Calculated properties

Q: What does PET-MAD give for a Rh2As(111) slab in Fm-3m, cubic?
A: The MLIP molecular adsorption energy of CO (MLIP-relaxed structures) is -1.83 eV.

Q: What does PET-MAD give for a Mn6Co5Ge(0001) slab in P3m1, trigonal?
A: The MLIP molecular adsorption energy of CO (MLIP-relaxed structures) is -2.46 eV.